Computed values

With HSE06+D3(BJ), we obtain for AsSb₃Se₂Te₄ (R3m, no. 160) a theoretical VBM–CBM gap of 0.36 eV.